When BaCo2O4 (C2/m) is calculated with r2SCAN+U, the formation energy per atom is -1.72 eV/atom.
We ran r²SCAN on GdHfOs2 (Fm-3m, cubic) and found that its mean atomic volume is 18.4 A^3/atom.
When B2O3 (R3, rhombohedral) is calculated with r²SCAN, the formation energy per atom is -2.50 eV/atom. Experiment gives B2O3 (phase not stated) a formation enthalpy of -1263.6 kJ/mol (298 K).
We ran r2SCAN+rVV10 on monoclinic Yb2O3 (remark: the magnetic order is undecided) and found that its maximum local moment m_max is 0.93 μ_B, its μ_0M_s is 0.36 T and its energy of the lowest non-ferromagnetic order relative to the ferromagnetic state is 1 meV per magnetic atom. Experiment gives Yb2O3 (Ia-3) an ordered moment of 1.86 μB (for Yb, 1.25 K, site II).
We ran rev-vdW-DF2 on Al(OH)2F (P-1, triclinic) and found that its calculated density is 2.56 g cm⁻³ and its energy relative to competing phases is 9 meV/atom. As measured, Al(OH)2F (zharchikhite, P21/c) has a density of 2.82 g/cm³ (single crystal, X-ray density).
We ran r2SCAN+rVV10 on Co2RhSe4 (Imma, orthorhombic) and found that its total magnetic moment per atom is 0.00 μB/atom.
We ran r2SCAN+U on Mn2VO6 (P21, monoclinic) and found that its mean atomic volume is 9.5 A^3/atom.
We ran r²SCAN on GdNi2Be3 (P6/mmm, hexagonal) and found that its formation energy per atom is -0.29 eV/atom.